Computed values

formula & symmetry & case & method & remark & result \\
\hline
Heusler InNi$_2$Mg & Fm-3m & -0.75% biaxial strain in the (001) plane & r2SCAN & doubtful: it includes the strain energy of another functional's geometry & E$_{strain}$ -0.857 meV atom⁻¹ \\
ε-iron monosilicide & P2$_1$3 & +1.6% uniaxial strain along [111] & PBE & - & E$_{strain}$ 3.078 meV atom⁻¹; uniaxial normal stress (compression negative) 5.654 GPa \\
SnGeSi$_6$ & R3m & +1.2% biaxial strain in the (0001) plane & PBE & - & E$_{strain}$ 3.447 meV atom⁻¹; mean in-plane stress σ$_∥$ (positive = tensile) 2.043 GPa \\
titanium(IV) oxide & P3$_2$21 & -0.8% uniaxial strain along [1-100] & Buckingham (force field) & - & E$_{strain}$ 0.124 meV atom⁻¹; uniaxial normal stress (compression negative) -0.232 GPa \\